DFT results

compound  system  theory  remark  result
monoclinic (P21/c) HfO2 with Cd on 3.12% of the cation sites and compensating vacancies on 1.56% of the O sites  stress-free, one quasi-random Hf31CdO63 cell  GGA-PBEsol  not checked against measurements  pseudocubic lattice parameter, shortest axis 5.106 Å; length of the middle pseudocubic axis 5.178 Å; largest of the three pseudocubic cell lengths 5.282 Å
otherwise H-covered Si(001)-2×1  reaction SiH3CH3(g) → SiH3* + CH3* (dissociative adsorption) at neighbouring atoms of two dimers in one row (bare Si and bare Si), 2.36 nm² cell  transition-state theory on RPBE//r²SCAN+rVV10  r2SCAN+rVV10 missed its lab check on barriers  common logarithm of the barrier-crossing frequency per free site, in s⁻¹, from the gas at 1 Torr and 400 °C -7.3; common logarithm of the barrier-crossing frequency per free site, in s⁻¹, from the gas at 1 Torr and 600 °C -5.2; common logarithm of the barrier-crossing frequency per free site, in s⁻¹, from the gas at 1 Torr and 800 °C -3.8; common logarithm of the barrier-crossing frequency per free site, in s⁻¹, from the gas at 1 Torr and 1000 °C -2.9